Computed values

At the HSE06 ΔSCF on r2SCAN+rVV10 geometries level, a Si atom (in C3H10NOSi; bonded to O, N and C, and to O of the surface) of the adsorbed product of the step O-SiMe2(NMe2)* + H2O → O-SiMe(NMe2)(OH)* + CH4 (earlier: SiMe2(NMe2)2 binds at O-H and loses NMe2 as HNMe2) on α-cristobalite SiO2(101) with 4.9 single silanols per nm² (coverage 0.61 per nm²) (remark: not checked against measurements; the product may have lower forms) shows a ΔBE(Si 2p3/2) relative to Si bound to 2 N and 2 C in BDMADMS vapor of 1.55 eV.
At the ωB97M-V//r2SCAN+rVV10 level, the reaction [C4H8O]H* + Ru(EtCp)2 → [C4H8O]Ru(EtCp)* + EtCpH (Ru(EtCp)2 = bis(ethylcyclopentadienyl)ruthenium) at a full inhibitor layer of butanal (bound by butanal + H* → C4H9O*; 3.0 per nm²) on hydroxylated m-ZrO₂(1̄11) with 4.5 × 10¹⁴ bridging OH/cm² (1.33 nm² surface unit cell) (remark: not checked against measurements; from a constrained structure, not a true saddle) shows an E_TS relative to the separated reactants of 1.51 eV and an E_TS − E_IS, with the adsorbed state as initial state (IS) of 2.36 eV.